crystal, symmetry, case, theory, remark, result
BaMg4Ga2Sn, P4/mmm, -, DFT (PBEsol), without LO-TO splitting, maximum zone-center phonon frequency (no LO-TO splitting) 243 cm^-1
SrCd2O3, Immm, -, r2SCAN meta-GGA, -, ρ_calc 6.680 g/cm³; average distance from each atom to its closest neighbor 2.285 Å; a-axis length 3.397 Å; unit cell dimension b 4.573 Å; unit cell dimension c 11.53 Å; average distance from the Cd site to its 5 nearest neighbors 2.267 Å
BaCaCuAg, Amm2, on the lattice of BaCaAuAg, WC, -, DOS near E_F (about ±0.2 eV) 0.648 states/eV per atom; average Fermi velocity 4.407 10⁵ m/s
SrTiP2O8, C2/m, -, DFT (PBEsol), without LO-TO splitting, maximum zone-center phonon frequency (no LO-TO splitting) 1170 cm^-1